Computed values

We ran PBEsol on the band of the Zn-C stretch of CH2 bonded to C and Zn (one mode per cell) at the reacting site after the step ZnEt2 → ZnEt* + Et* on bare Mo(110) (1.1 nm² cell) (remark: not checked against measurements; the product may have lower forms) and found that its IIR per cell (E ⊥ surface) is 5.4 km/mol. When a Zn atom (neighbours O at 1.93, 1.93 and 2.08 Å; nearest metal Zn at 2.47 Å; 2.16 Å from the defect) with the most spin in its sphere at an O vacancy holding one H (charge 0; as H on metal; the missing O was bonded to 1 In and 3 Zn; nearest metals Zn at 1.7 Å, Zn at 2.0 Å, Zn at 2.2 Å, In at 2.7 Å and Zn at 3.2 Å) in amorphous indium zinc oxide with an atomic In:Zn ratio of 1:5 is calculated with r2SCAN (remark: a learned potential made the glass), the integrated s spin density within the atom's PAW sphere is 0.068 electrons, the spin-up minus spin-down p occupancy of the atom's PAW sphere is 0.071 electrons and the l = 2 spin population in the atom's PAW augmentation sphere is -0.002 electrons. When a gallium-for-silicon substitution in cubic ruthenium monosilicide (Pm-3m, No. 221) is calculated with optB86b-vdW on r2SCAN geometries (remark: not checked against measurements; may not be converged with the cell's size), the Ga impurity formation energy, referenced to bulk Ga and bulk Si is 0.21 eV. When a surface O atom (bonded to 2 Hf, and to Ta of the adsorbate; 0.1 Å above the adsorbate-free surface's top heavy atom) beside intact adsorbed Ta(NMe2)5 on clean monoclinic HfO2(-111) slab (adsorbate coverage of 0.76 per nm²) is calculated with PBEsol ΔSCF on r2SCAN+rVV10 geometries (remark: its lab check passed, but had no case like this; partly dissociated, with a bond stretched by over 18%), the O 1s core-level binding energy (CLBE, from the surface's pre-adsorption vacuum level, aligned to one measured peak) is 535.36 eV and the O 1s chemical shift referenced to the substrate's own O 1s line is -0.29 eV. We ran LAK on r2SCAN geometries on a Ga atom (bonded to 4 O at 1.83 to 1.86 Å) (the lower in coupling of 2 such) in amorphous gallium zinc oxide with an atomic Ga:Zn ratio of 1:1 (pristine, quenched model 6) (remark: such values missed their lab check; a learned potential made the glass) and found that its C_Q(⁷¹Ga) is -8.7 MHz. We ran r2SCAN with half a core hole on an O atom (neighbours Ga at 1.97 Å (which has 5 O), In at 2.24 Å (4 O), In at 2.24 Å (6 O), In at 2.28 Å (5 O); 2.61 Å from the defect) at an O vacancy (charge 0; the missing O was bonded to 3 In and 1 Ga; nearest metals In at 1.7 Å, In at 2.0 Å, Ga at 2.4 Å, In at 2.7 Å and In at 3.6 Å) in amorphous indium gallium oxide with an atomic In:Ga ratio of 3:1 (convolved with a 1 eV broadening function, energies calibrated on the observed peak of ZnO) (remark: not checked against measurements; a learned potential made the glass) and found that its peak absorption cross section at the oxygen K edge (1st peak out of 3) is 1.38 Mb, its σ_peak (O K-edge, 2nd of 3 peaks) is 0.66 Mb and its O K-edge absorption cross section at the 3rd of 3 peaks is 0.46 Mb. When a surface Pt atom (bonded to 9 Pt, and to Al of the adsorbate; 0.1 Å above the adsorbate-free surface's top heavy atom; one of 2 alike) beside the adsorbed product of the step AlCl3 → AlCl2* + Cl* on pristine platinum (111) substrate (adsorbate coverage of 0.94 per nm²) is calculated with r2SCAN ΔSCF on r2SCAN+rVV10 geometries (remark: its lab check passed, but had no case like this; the program warned about the relaxation's electronic state; the product may have lower forms), the EB(Pt 4f7/2) (EF = 0, calibrated to one experimental line) is 71.16 eV, the Pt 4f7/2 chemical shift referenced to the substrate's own Pt 4f7/2 line is 0.10 eV, the Pt 4f7/2 CLS in the initial-state approximation, relative to the substrate peak is -0.27 eV and the screening component of the substrate-referenced platinum 4f7/2 binding-energy shift is 0.37 eV. We ran optB88-vdW//rev-vdW-DF2 on the reaction AlH(CH2CHCH2)* → AlH* + CH2CHCH2* on Al-terminated NiAl(100) (remark: the same calculation in rev-vdW-DF2 missed its lab check; no saddle, as the path falls straight to the products) and found that its energy barrier of the proposed pathway from the adsorbed reactant is 0.09 eV.